Q: What does r²SCAN+rVV10 give for amorphous (ZnO)$_{0.571}$(In$_{2}$O$_{3}$)$_{0.161}$(ZrO$_{2}$)$_{0.186}$(Ga$_{2}$O$_{3}$)$_{0.081}$ (remark: a learned potential made the glass)?
A: The harmonic specific heat at 500 K is 0.510 J g⁻¹ K⁻¹ and the harmonic specific heat at 600 K is 0.525 J g⁻¹ K⁻¹.

Q: What does r²SCAN give for amorphous Fe64Ni21B15 (remark: a learned potential made the glass)?
A: The mass density ρ$_{m}$ is 7.669 g/cc, the mean coordination number ⟨r⟩ is 12.228, the average bond distance is 2.480 angstrom and the energy of formation is 0.029 eV atom⁻¹.

Q: What does r²SCAN+rVV10 give for amorphous (ZnO)$_{0.58}$(Ga$_{2}$O$_{3}$)$_{0.148}$(ZrO$_{2}$)$_{0.237}$(In$_{2}$O$_{3}$)$_{0.036}$ (remark: a learned potential made the glass)?
A: The harmonic specific heat at 100 K is 0.214 J g⁻¹ K⁻¹, the harmonic specific heat at 150 K is 0.310 J g⁻¹ K⁻¹, the harmonic specific heat at 200 K is 0.383 J g⁻¹ K⁻¹, the harmonic specific heat at 250 K is 0.437 J g⁻¹ K⁻¹, the harmonic specific heat at 300 K is 0.475 J g⁻¹ K⁻¹ and the harmonic specific heat at 400 K is 0.524 J g⁻¹ K⁻¹.

Q: What does HSE give for an O-site vacancy in amorphous Te$_{33.33}$O$_{66.67}$ (at.%) (average over sites) (remark: this method missed its lab check; a learned potential made the glass; only 1 of 6 sites gave a value)?
A: The vertical trap level above the valence band edge for q = 0 → -1 is 3.96 eV and the vertical trap depth below the conduction band edge for q = 0 → -1 is -0.02 eV.

Q: What does r²SCAN+rVV10 give for amorphous (HfO$_{2}$)$_{0.533}$(Y$_{2}$O$_{3}$)$_{0.212}$(TiO$_{2}$)$_{0.255}$ (remark: a learned potential made the glass)?
A: The minimum thermal conductivity κ$_{min}$ at 300 K from the Cahill model is 0.97 W/(m·K), the high-temperature limit of the Cahill-Pohl minimum thermal conductivity is 1.1 W/(m·K), the longitudinal speed of sound is 5.19 km s⁻¹ and the shear wave velocity is 2.70 km s⁻¹.

Q: What does r²SCAN give for amorphous Al62.5Cu25Fe12.5 (remark: a learned potential made the glass; some cells are partly ordered)?
A: The harmonic specific heat at 500 K is 0.603 J g⁻¹ K⁻¹ and the harmonic specific heat at 600 K is 0.610 J g⁻¹ K⁻¹.

Q: What does r²SCAN give for amorphous Co62B22Zr16 (remark: a learned potential made the glass; this method failed its lab check)?
A: The lattice component of the thermal conductivity at 300 K is 0.75 W/(m·K).

Q: What does HSE give for an O interstitial in amorphous Zn$_{20}$Sn$_{20}$O$_{60}$ (at.%) (averaged over sites, E$_{F}$ = E$_{VBM}$, relative to O$_{2}$ molecules) (remark: this method failed its lab check; a learned potential made the glass)?
A: The defect formation energy (q = +1) is 0.06 eV, the defect formation energy (q = 0) is 1.13 eV, the defect formation energy (q = -1) is 3.52 eV and the defect formation energy (q = -2) is 4.98 eV.

Q: What does r²SCAN+rVV10 give for amorphous (ZrO$_{2}$)$_{0.54}$(HfO$_{2}$)$_{0.38}$(BaO)$_{0.08}$ (remark: a learned potential made the glass)?
A: The electronic dielectric constant is 4.40 and the ε$_{s}$ is 22.0.

Task: estimate the a learned potential result for amorphous Ge$_{9}$Si$_{18}$S$_{73}$.
Answer: ρ$_{mass}$ 1.841 g/cc, number density n 31.675 atoms/nm³ and average coordination 2.554

Q: What does r²SCAN give for amorphous (ZnO)$_{0.642}$(Ga$_{2}$O$_{3}$)$_{0.212}$(HfO$_{2}$)$_{0.145}$ (remark: a learned potential made the glass)?
A: The low-frequency dielectric constant is 12.793.

Q: What does HSE give for a N-for-O substitution in amorphous Hf$_{16.67}$Si$_{16.67}$O$_{66.67}$ (at.%) (site mean, ε$_{F}$ = ε$_{VBM}$, chemical potentials taken from the total energies of the N$_{2}$ and O$_{2}$ molecules) (remark: this method failed its lab check; a learned potential made the glass)?
A: The defect formation energy (q = +1) is 3.71 eV, the defect formation energy (q = 0) is 5.37 eV and the defect formation energy (q = -1) is 7.65 eV.

Task: estimate the r²SCAN+rVV10 result for amorphous (In$_{2}$O$_{3}$)$_{0.471}$(ZnO)$_{0.338}$(WO$_{3}$)$_{0.191}$ (remark: a learned potential made the glass).
Answer: mass density ρ$_{m}$ 6.786 g/cc, Young's modulus 93.948 GPa, average cation CN 5.336, average bond distance 2.093 angstrom and energy of formation -1.837 eV atom⁻¹

Task: estimate the r²SCAN+rVV10 result for amorphous Ge$_{34}$Te$_{20}$Se$_{46}$ (remark: a learned potential made the glass; this method failed its lab check; its conductivities tend to be low).
Answer: κ$_{AF}$(300 K) 0.140 W/(m·K) and thermal diffusivity D at T = 300 K 0.111 mm²/s

Task: estimate the r²SCAN result for amorphous Si$_{0.62}$Al$_{0.19}$Ba$_{0.1}$Y$_{0.09}$O$_{0.755}$N$_{0.67}$ (remark: a learned potential made the glass).
Answer: low-frequency dielectric constant 8.888

Q: What does a learned potential give for amorphous Ge$_{30}$Si$_{9}$Sb$_{19}$Se$_{42}$?
A: The ρ$_{mass}$ is 4.602 g/cc, the number density n is 34.373 atoms/nm³ and the average coordination is 3.047.